First-principles data

When a surface Mo atom (bonded to 10 Mo, and to B of the adsorbate; level with the adsorbate-free surface's top heavy atom) beside the adsorbed product of the step BH3 → BH2* + H* on uncovered (110) face of molybdenum (coverage 0.89 × 10¹⁴ cm⁻²) is calculated with PBEsol ΔSCF on r2SCAN+rVV10 geometries (remark: its lab check passed, but had no case like this; the product may have lower forms), the core-level Mo 3d5/2 binding energy (from the Fermi level, calibrated to one measured line) is 227.72 eV and the core-level Mo 3d5/2 binding-energy shift (relative to the substrate's own line) is -0.17 eV.